In4AlSb4As (R3m) / SG4 / calculated energy band gap 0.00 eV
Bi$_{4}$SnS$_{4}$ (C2/m) / DFT (LDA) (remark: doubtful: it includes the strain energy of another functional's geometry) / heat of formation -0.27 eV atom⁻¹
ordered Cs$_{3}$Ta$_{0.5}$Nb$_{0.5}$S$_{4}$ (P$\bar{4}$3m) / DFT-PBEsol / heat of formation -1.25 eV atom⁻¹
Ba$_{2}$SrO$_{3}$ (C2/m), ordered variant in C2 / DFT-HSE06 / density 5.740 g/cc / average nearest-neighbor distance 2.653 Å / unit-cell parameter a 6.623 Å / b 11.47 Å / c-axis length 6.627 Å / interaxial angle β in the conventional cell 109.4 deg
C$_{30}$H$_{10}$F$_{6}$N$_{2}$O$_{4}$S$_{2}$ (P2$_{1}$/c), pressure: 4 GPa / r²SCAN+D3(BJ) (remark: without LO-TO splitting) / top zone-centre optical mode 3292 cm^-1
BaAlGe (P-6m2) / LDA+SOC / density of states within about 0.2 eV of the Fermi energy 0.582 states/eV per atom / average v$_{F}$ 4.247 10⁵ m/s
WTi2Al3 (Amm2) / DFT-r2SCAN / cell volume per atom 15.6 Å3/atom
AlB2-type NbB2 (P6/mmm) / optB88-vdW / C$_{13}$ 193.3 GPa / C$_{33}$ 403.8 GPa / C$_{44}$ 210.2 GPa / Poisson's ratio (Voigt–Reuss–Hill average) 0.221 / polycrystalline longitudinal sound velocity 8.925 km s⁻¹ / speed of sound (shear waves, polycrystal) 5.342 km s⁻¹
SnHg$_{3}$Se$_{4}$ (I4/mmm) / PET-OMat-S (machine-learned potential) / Hill shear modulus 18.72 GPa / E$_{Hill}$ 50.24 GPa / C$_{11}$ 83.82 GPa / C$_{12}$ 35.32 GPa / C$_{13}$ 41.25 GPa / C$_{33}$ 74.05 GPa
Co$_{6}$HfTaTiSi$_{6}$ (Fmm2), pressure: 5 GPa / DFT-HSE06 / density of states within about 0.4 eV of the Fermi energy 0.304 states/eV per atom
NbTa$_{4}$Mo (C2/m), cell parameters taken from NbW$_{4}$Mo / DFT-PBEsol / Θ$_{D}$ (elastic) 296.8 K
α-molybdenum diboride (P6/mmm) / DFT-HSE06 / density of states within about 0.2 eV of the Fermi energy 0.389 states/eV per atom / average v$_{F}$ 8.001 10⁵ m/s
Ti$_{3}$MoRh$_{2}$ (P$\bar{3}$m1) / BEEF-vdW (remark: doubtful: it includes the strain energy of another functional's geometry) / heat of formation -0.62 eV atom⁻¹
vanadium dioxide (I4$_{1}$/a), cell parameters taken from NbO$_{2}$ / HLE17 / largest single-site spin moment (m$_{max}$) 1.257 μ_B
A15 Nb$_{3}$Pt (Pm$\bar{3}$n) / DFT-r2SCAN / incompressibility 217 GPa
LaAgTiO$_{4}$ (P4/nmm), pressure: 6 GPa / HSE06+BSE / refractive index at λ = 589 nm from the Bethe–Salpeter equation 2.292